We ran LDA on a substitutional Bi impurity at the Te site in orthorhombic HgZnSeTe (space group Pmm2) (1 in 8) (remark: doubtful: it includes the strain energy of another functional's geometry) and found that its energy of substitution is 1.47 eV. We ran GGA-PBEsol on a substitutional C impurity at the N site (next to 1 Ge and 2 Si) in tetragonal GeSi5N8 (space group I-4) (1 in 16) and found that its energy of substitution is 3.23 eV. We ran r²SCAN+SOC on a substitutional In impurity at the Zn site in tetragonal ZnSnAs2 (space group P-4m2) (1 in 8) (remark: doubtful: it includes the strain energy of another functional's geometry) and found that its energy of substitution is 0.53 eV. When Sn substituting for In (site 1 of 2) in Sc4In3N7 (space group C2/m) (1 in 6) is calculated with r²SCAN, the energy of substitution is 1.16 eV. When a substitutional Ta impurity at the Zr site (4-fold site) in tetragonal Zr3GeO8 (space group I-42m) (1 in 6) is calculated with r²SCAN (remark: doubtful: it includes the strain energy of another functional's geometry), the energy of substitution is 3.44 eV. We ran PET-OMAD-S (machine-learned potential) on a substitutional Al impurity at the Zn site in B2 LaZn (1 in 16) and found that its energy of substitution is -0.08 eV. We ran GGA-PBEsol on Cd substituting for In (next to 3 As and 1 P) in InGaPAs (space group P3m1) (1 in 8) and found that its energy of substitution is 0.47 eV. We ran LDA on a substitutional Nb impurity at the Pt site (next to 6 Te) in trigonal PtSeTe (space group P-3m1) (1 in 8) (remark: doubtful: it includes the strain energy of another functional's geometry) and found that its energy of substitution is 1.33 eV. We ran PBE+D3(BJ) on a substitutional In impurity at the Sn site in monoclinic ZrSnSe4 (space group P2/m) (1 in 4) and found that its energy of substitution is 0.22 eV. We ran MS2 on a substitutional Bi impurity at the Se site in tetragonal Pb3SnSeTe3 (space group P4/mmm) (1 in 4) (remark: doubtful: it includes the strain energy of another functional's geometry) and found that its energy of substitution is 1.50 eV. When a substitutional In impurity at the Pd site in orthorhombic Co3Pd (space group Pmm2) (1 in 8) is calculated with LDA, the energy of substitution is 0.40 eV. When Mn substituting for Ni in NiCu2 (space group Fm-3m) (1 in 8) is calculated with LDA, the energy of substitution is 0.89 eV. We ran GGA-PBEsol on a substitutional Al impurity at the In site (site 2 of 3) in trigonal TlIn3N4 (space group P3m1) (1 in 12) and found that its energy of substitution is -2.37 eV. When a substitutional Cd impurity at the In site (site 1 of 2) in 3R-InSe (1 in 14) is calculated with LDA (remark: doubtful: it includes the strain energy of another functional's geometry), the energy of substitution is 0.67 eV. We ran GGA-PBEsol on As substituting for Ge in WGeSi (space group I4mm) (1 in 9) and found that its energy of substitution is 0.44 eV. When a substitutional Ge impurity at the Si site in tetragonal PbSiC2 (space group P-4m2) (1 in 8) is calculated with GGA-PBE, the energy of substitution is 1.05 eV. When a substitutional W impurity at the Zr site in monoclinic ZrAl3 (space group C2/m) (1 in 8) is calculated with LAK (remark: doubtful: it includes the strain energy of another functional's geometry), the energy of substitution is 2.18 eV. We ran MACE-MPA-0+D3(BJ) (machine-learned potential) on a substitutional P impurity at the S site (site 1 of 3) in trigonal Mo4S3Se5 (space group P3m1) (1 in 9) and found that its energy of substitution is 1.47 eV. We ran LDA on a substitutional Te impurity at the As site (site 2 of 3) in rhombohedral Al4As3Sb (space group R3m) (1 in 12) (remark: doubtful: it includes the strain energy of another functional's geometry) and found that its energy of substitution is 0.97 eV. We ran r²SCAN on a substitutional As impurity at the Se site in rhombohedral NaLaOSe (space group R3m) (1 in 13) (remark: doubtful: it includes the strain energy of another functional's geometry) and found that its energy of substitution is 3.05 eV. When a substitutional Co impurity at the Ir site in C15 YIr2 (1 in 16) is calculated with GGA-PBE (remark: doubtful: it includes the strain energy of another functional's geometry), the energy of substitution is 0.74 eV. We ran PET-OMat-S+D3(BJ) (machine-learned potential) on Ge substituting for Ga in zinc-blende GaAs (space group F-43m) (1 in 16) and found that its energy of substitution is 0.95 eV. We ran MS2 on a substitutional Ge impurity at the P site (site 2 of 3) in monoclinic InGa5P3As3 (space group Pm) (1 in 6) (remark: doubtful: it includes the strain energy of another functional's geometry) and found that its energy of substitution is 1.53 eV. We ran GGA-PBEsol on a substitutional Se impurity at the As site in tetragonal AlAs (space group I-4m2) (under -1% of biaxial strain in the (001) plane, 1 in 27) (remark: doubtful) and found that its energy of substitution is 0.15 eV.